{"formula": "α-cristobalite SiO2(101) with 4.9 single silanols per nm²", "case": "O atom (in C4H12NOSi; bonded to H and Si; accepting an H bond from O, donating an H bond to O) of the adsorbed product of the step O-SiH2(NHtBu)* + OH → O-SiH(NHtBu)(OH)* + H (earlier: SiH2(NHtBu)2 binds at O-H and loses NHtBu as tBuNH2), coverage 0.61 per nm²", "xc": "r2SCAN ΔSCF on r2SCAN+rVV10 geometries", "remark": "its lab check passed, but had no case like this; the product may have lower forms", "O 1s binding energy (referenced to the vacuum level of the adsorbate-free surface, calibrated to one measured line) [eV]": 538.02, "XPS chemical shift of O 1s from the substrate component [eV]": 0.05, "ΔBE_initial(O 1s) vs. substrate peak [eV]": -0.21, "O 1s final-state shift vs. the substrate line [eV]": 0.26}